Calculated properties

α-Al2O3 (R-3c, #167), Si(Al), μ_tot(q = 0) = 1 μB, μ_tot(q = -1) = 0 μB, q = -1 in a metastable atomic configuration
functional: HISS
remark: one charge is never the lowest (negative U); this method missed its lab check
(0/-1) CTL above the VBM: 7.69 eV
(0/-1) CTL below the CBM: 1.76 eV

β-Ga2O3 (C2/m, #12), Fe(Ga)–Ca(Ga), most favourable atomic arrangement for each defect charge
functional: DD-r²SCAN
remark: not checked against measurements
(+1/0) CTL above the VBM: 0.94 eV
d(E_T − E_V)/dp, +1/0 level: 16 meV/GPa
d(E_C − E_T)/dp, +1/0 level: 28 meV/GPa